DFT results

LaPtSi2 (Cmcm, orthorhombic) by r²SCAN → mean Bader atomic volume of lanthanum 21.1 Å3, mean Bader atomic volume of platinum 24.3 Å3, mean Bader atomic volume of silicon 16.7 Å3